At the HSE level, the carbon-scandium pair (C_i–Sc_Si) in 4H-carborundum (remark: Sc_Si–C_i(+3) can rearrange into a lower defect; Sc_Si–C_i(+3) may not be converged) shows a metastable (+2/+3) charge transition level above the VBM of 0.27 eV and a metastable (+2/+3) charge transition level below the CBM of 2.87 eV.
According to r²SCAN+U, the FeSnP2O8(010) surface in P21/m (terminated by 2 O over FeSnP2O4) has an energy of filled surface states above the top of the valence band of 0.10 eV and a tensile surface stress τ averaged over in-plane directions of -0.3 N/m.
At the r²SCAN level, the AlSr3HO4(112) surface in I4/mcm (terminated by half a plane of Sr4O2 over 2 O, from the bulk band edges) shows an E_vac − E_CBM of -2.06 eV.
According to r²SCAN with HSE06 band edges, a native cesium interstitial (Cs_i) in Ti7LiCs3O16 in P1 (remark: further charges may be stable) has a full width at half maximum of the emission band at 300 K for hole capture at charge 0 of 0.66 eV.
According to r²SCAN+U+rVV10, MnIrCl6 in C2 has a formation energy per atom of -0.99 eV atom⁻¹.
According to r²SCAN with HSE06 band edges, a tellurium-on-tungsten antisite (Te_W) in Ag6W3O20Te4 in C2/c (crystallographic site 8f, atomic coordinates (0.16, 0.31, 0.34)) has a zero-phonon line (ZPL) for electron capture at q = -1 of 2.17 eV, a relaxation energy E_rel (electron capture, initial charge -1) of 1.18 eV, an average phonon energy for electron capture in charge state -1 of 52 meV, a classical barrier for electron capture by multiphonon emission at a center of charge -1 of 0.21 eV, an emission peak energy for radiative electron capture in charge state -1 of 0.99 eV and a luminescence band width at 300 K for capture of an electron by the defect with charge -1 of 0.67 eV.
According to r²SCAN with HSE06 band edges, substitutional nitrogen on the oxygen site (N_O) in BiYO3 in Pnma (position 8d, fractional coordinates 0.18, 0.57, 0.66, growth limit with the lowest E_form for this defect) has a midgap formation energy of 2.65 eV.
At the HSE level, the silicon-aluminum pair (Si_Ge–Al_Ge) in hexagonal germanium oxide shows a total magnetisation (charge state +1) of 2 μB, a total magnetisation (charge state 0) of 1 μB and a total magnetisation (charge state -1) of 0 μB.